DFT results

CaPb2O2Cl2 (C2/m), sheet, 2 layers
functional: r2SCAN+rVV10
avg. NN distance r_NN: 2.395 Å
thickness between the outermost atoms: 10.19 Å
mean interlayer d-spacing: 6.418 Å

RhPt3(11-20) surface (R-3m, no. 166), 8.2 Å film
functional: r²SCAN
avg. NN distance r_NN: 2.651 Å
vertical distance between the film's topmost and bottommost nuclei: 6.734 Å
shortest interatomic distance: 2.561 Å

Pt4Pd5Zn4, (110) film, about 14 Å thick (on the ordered crystal's own axes), with Ni for the outermost Pt
functional: GGA-PBEsol
avg. NN distance r_NN: 2.544 Å
thickness between the outermost atoms: 12.31 Å
substituent–host NN distance in the slab: 2.328 Å

RhAl8(1 0 0) surface (I4/mmm, no. 139), 8.4 Å film
functional: r²SCAN
avg. NN distance r_NN: 2.674 Å
vertical distance between the film's topmost and bottommost nuclei: 6.841 Å
shortest interatomic distance: 2.627 Å

Nb4Au(0 0 1) surface (C2/m, no. 12), 5.4 Å film
functional: r²SCAN
avg. NN distance r_NN: 2.618 Å
vertical distance between the film's topmost and bottommost nuclei: 4.043 Å
shortest interatomic distance: 2.569 Å

HfTa2Al2, slab cut parallel to the (100) plane, about 11 Å thick (on the ordered crystal's own axes), with In for the outermost Al
functional: GGA-PBEsol
avg. NN distance r_NN: 2.688 Å
thickness between the outermost atoms: 9.760 Å
substituent–host NN distance in the slab: 2.796 Å

Ca3AuSn3Ge2(10-10) surface (P-62m, no. 189), 13.0 Å film
functional: r²SCAN
avg. NN distance r_NN: 2.896 Å
vertical distance between the film's topmost and bottommost nuclei: 11.44 Å
shortest interatomic distance: 2.771 Å

Mg4ZnSe5(11-20) surface (R3m, no. 160), 4.1 Å film
functional: HSE
avg. NN distance r_NN: 2.455 Å
vertical distance between the film's topmost and bottommost nuclei: 2.626 Å
shortest interatomic distance: 2.370 Å

AgCuAl3(1 1 0) surface (I4mm, no. 107), 11.9 Å film
functional: r²SCAN
avg. NN distance r_NN: 2.620 Å
vertical distance between the film's topmost and bottommost nuclei: 10.40 Å
shortest interatomic distance: 2.467 Å

MgZr3Ti2(1 1 0) surface (P4/mmm, no. 123), 6.4 Å film
functional: r²SCAN
avg. NN distance r_NN: 2.932 Å
vertical distance between the film's topmost and bottommost nuclei: 4.383 Å
shortest interatomic distance: 2.845 Å

BaCu2Si(10-10) surface (P63/mmc, no. 194), 7.2 Å film
functional: r²SCAN
avg. NN distance r_NN: 2.531 Å
vertical distance between the film's topmost and bottommost nuclei: 6.001 Å
shortest interatomic distance: 2.322 Å

tetragonal bismuth(III) oxychloride, 2D sheet, 2 layers
functional: r2SCAN+D3(BJ)
avg. NN distance r_NN: 2.561 Å
thickness between the outermost atoms: 12.75 Å
mean interlayer d-spacing: 7.464 Å

Ni5As(1 1 0) surface (C2/m, no. 12), 12.2 Å film
functional: r²SCAN
avg. NN distance r_NN: 2.336 Å
vertical distance between the film's topmost and bottommost nuclei: 10.52 Å
shortest interatomic distance: 2.287 Å

Ca5Ag(1 1 0) surface (P4/mmm, no. 123), 10.6 Å film
functional: r²SCAN
avg. NN distance r_NN: 3.440 Å
vertical distance between the film's topmost and bottommost nuclei: 8.248 Å
shortest interatomic distance: 3.033 Å

TaNbAu2(0 1 0) surface (Cmm2, no. 35), 8.4 Å film
functional: r²SCAN
avg. NN distance r_NN: 2.815 Å
vertical distance between the film's topmost and bottommost nuclei: 6.552 Å
shortest interatomic distance: 2.767 Å

WRh4Pt4(1 0 0) surface (I4/mmm, no. 139), 8.2 Å film
functional: r²SCAN
avg. NN distance r_NN: 2.655 Å
vertical distance between the film's topmost and bottommost nuclei: 6.769 Å
shortest interatomic distance: 2.611 Å